{"compound": "splitting of surface-bound C6H6 into surface-bound cyclo[CCHCHCHCHCH] and one H adatom on the (111) face of iridium", "method": "rev-vdW-DF2", "remark": "not checked against measurements", "ΔE_r (each adsorbed species calculated separately) [eV]": 0.56}